DFT results

a free-standing La2O3 (01-11) thin film of 6 cation layers (hexagonal, P-3m1) (indexed on a 3.9 × 3.9 × 6.1 Å cell, 2×1 cell, with 2 × (O added as a peroxide) on each face per 55 Å² cell) was studied in r2SCAN+rVV10 (remark: not checked against measurements; rough), where its energy of a triplet state above the singlet equals 4.4 eV.

a free-standing (101) film of 8 cation layers cut from polar orthorhombic (Pca21) Hf0.5Zr0.5O2 (polar axis c, Hf and Zr in alternate planes, with 1 × (O added as a peroxide) on each face per 37 Å² cell) was studied in r2SCAN+rVV10 (remark: not checked against measurements; only metastable; rough), where its energy of a triplet state above the singlet equals 3.5 eV.

Within r2SCAN+rVV10, a (0001) slab in vacuum with 6 cation layers cleaved from bulk wurtzite GaN (space group P6_3mc) (2×2 cell, with 1 × (Cl⁻ added on the positive face and H⁺ added on the negative face) per 35 Å² cell) (remark: not checked against measurements; unsure, as the film's gap is nearly or fully closed in r2SCAN+rVV10; only metastable; rough) is found to have an energy of a triplet state above the singlet of -0.5 eV.